Q: What does a test of r²SCAN's magnetic order (no splitting calculated) give for KIrF6 (potassium hexafluoroiridate(V)) (P42/m)?
A: The average altermagnetic spin splitting (HSE06) is 0.000 eV.

Q: What does a study of an altermagnet's splitting in HSE06 (with r²SCAN's k-mesh correction) give for CuO (copper monoxide) (Cccm)?
A: The average altermagnetic spin splitting (HSE06) is 0.212 eV.

Q: What does a test of r²SCAN+U's magnetic order (no splitting calculated) give for MnRuO4 (Cmmm)?
A: The average altermagnetic spin splitting (HSE06) is 0.000 eV.

Task: estimate the a study of an altermagnet's splitting in HSE06 (with r²SCAN's k-mesh correction) result for CuMnSI (I212121) (remark: from a coarse k-mesh).
Answer: average altermagnetic spin splitting (HSE06) 0.072 eV

Task: estimate the a test of r²SCAN+U+rVV10's magnetic order (no splitting calculated) result for VReBr6 (R3).
Answer: average altermagnetic spin splitting (HSE06) 0.000 eV

Task: estimate the a study of an altermagnet's splitting in HSE06 (with r²SCAN+U+rVV10's k-mesh correction) result for WOCl3 (P-421m).
Answer: average altermagnetic spin splitting (HSE06) 0.003 eV

Task: estimate the a study of an altermagnet's splitting in HSE06 (with r²SCAN's k-mesh correction) result for NaV2Se2F (I4mm).
Answer: average altermagnetic spin splitting (HSE06) 0.172 eV

Q: What does a study of an altermagnet's splitting in HSE06 (with r²SCAN+U's k-mesh correction) give for Fe2O(AsO4) (C2/c) (remark: from a coarse k-mesh)?
A: The average altermagnetic spin splitting (HSE06) is 0.135 eV.

Q: What does a study of an altermagnet's splitting in HSE06 (with r²SCAN's k-mesh correction) give for LiAgCoF6 (P42nm) (remark: from a coarse k-mesh)?
A: The average altermagnetic spin splitting (HSE06) is 0.050 eV.

Task: estimate the a test of r²SCAN's magnetic order (no splitting calculated) result for Li2CrVO4 (P4122).
Answer: average altermagnetic spin splitting (HSE06) 0.000 eV

Q: What does a study of an altermagnet's splitting in HSE06 (with r²SCAN+U's k-mesh correction) give for Co2(AsO4)(OH) (cobalt(II) arsenate hydroxide) (Cc) (remark: from a coarse k-mesh)?
A: The average altermagnetic spin splitting (HSE06) is 0.043 eV.

Task: estimate the a study of an altermagnet's splitting in HSE06 (with r²SCAN's k-mesh correction) result for RbCu2F5 (C2/c) (remark: from a coarse k-mesh).
Answer: average altermagnetic spin splitting (HSE06) 0.064 eV

Task: estimate the a test of r²SCAN's magnetic order (no splitting calculated) result for BaCrRuH7 (P42/mmc).
Answer: average altermagnetic spin splitting (HSE06) 0.000 eV

Task: estimate the a test of r²SCAN's magnetic order (no splitting calculated) result for Li2MnOSe (P4/mbm).
Answer: average altermagnetic spin splitting (HSE06) 0.000 eV

Q: What does a test of r²SCAN+U's magnetic order (no splitting calculated) give for Cr(SO4)F (C2/c)?
A: The average altermagnetic spin splitting (HSE06) is 0.000 eV.

Task: estimate the a test of r²SCAN+U+rVV10's magnetic order (no splitting calculated) result for ZnMnCl4 (I-4).
Answer: average altermagnetic spin splitting (HSE06) 0.000 eV

Task: estimate the a study of an altermagnet's splitting in HSE06 (with r²SCAN's k-mesh correction) result for ZnMnCrO4 (C2/c) (remark: from a coarse k-mesh).
Answer: average altermagnetic spin splitting (HSE06) 0.057 eV

Task: estimate the a study of an altermagnet's splitting in HSE06 (with r²SCAN+U's k-mesh correction) result for Mg2Ni4PtO8 (I4/mmm).
Answer: average altermagnetic spin splitting (HSE06) 0.070 eV

Q: What does a study of an altermagnet's splitting in HSE06 (with r²SCAN+U+rVV10's k-mesh correction) give for ZnMn2Cl6 (Pnnm)?
A: The average altermagnetic spin splitting (HSE06) is 0.088 eV.

Q: What does a study of an altermagnet's splitting in HSE06 (with r²SCAN+rVV10's k-mesh correction) give for KMn2NS (I4mm)?
A: The average altermagnetic spin splitting (HSE06) is 0.580 eV.

Q: What does a study of an altermagnet's splitting in HSE06 (with r²SCAN's k-mesh correction) give for CuSiO3 (copper(II) metasilicate) (Pnma) (remark: from a coarse k-mesh)?
A: The average altermagnetic spin splitting (HSE06) is 0.020 eV.

Task: estimate the a test of r²SCAN+U's magnetic order (no splitting calculated) result for Ruddlesden-Popper K3Co2F7.
Answer: average altermagnetic spin splitting (HSE06) 0.000 eV

Q: What does a study of an altermagnet's splitting in HSE06 (with r²SCAN+U's k-mesh correction) give for CoFeVO5 (Pnma) (remark: from a coarse k-mesh)?
A: The average altermagnetic spin splitting (HSE06) is 0.020 eV.

Task: estimate the a test of r²SCAN+U's magnetic order (no splitting calculated) result for V3O5 (trivanadium pentoxide) (Cmc21).
Answer: average altermagnetic spin splitting (HSE06) 0.000 eV

Q: What does a test of r²SCAN+U's magnetic order (no splitting calculated) give for MnOF (P41212)?
A: The average altermagnetic spin splitting (HSE06) is 0.000 eV.

Q: What does a test of r²SCAN's magnetic order (no splitting calculated) give for MnAsO4 (manganese(III) arsenate) (C2/c)?
A: The average altermagnetic spin splitting (HSE06) is 0.000 eV.

Task: estimate the a study of an altermagnet's splitting in HSE06 (with r²SCAN's k-mesh correction) result for AgNi2F6 (P21/c) (remark: from a coarse k-mesh).
Answer: average altermagnetic spin splitting (HSE06) 0.030 eV

Task: estimate the a test of r²SCAN's magnetic order (no splitting calculated) result for LiMnVO4 (Cmcm).
Answer: average altermagnetic spin splitting (HSE06) 0.000 eV

Task: estimate the a study of an altermagnet's splitting in HSE06 (with r²SCAN+U's k-mesh correction) result for Mn2CrF6 (P21/c).
Answer: average altermagnetic spin splitting (HSE06) 0.009 eV

Q: What does a study of an altermagnet's splitting in HSE06 (with r²SCAN+U's k-mesh correction) give for CoCrO(PO4) (C2/c)?
A: The average altermagnetic spin splitting (HSE06) is 0.092 eV.

Task: estimate the a study of an altermagnet's splitting in HSE06 (with r²SCAN+U's k-mesh correction) result for NiMn2Cl6 (Pnnm).
Answer: average altermagnetic spin splitting (HSE06) 0.086 eV

Task: estimate the a study of an altermagnet's splitting in HSE06 (with r²SCAN's k-mesh correction) result for Cu(AsF6)F (Imma).
Answer: average altermagnetic spin splitting (HSE06) 0.011 eV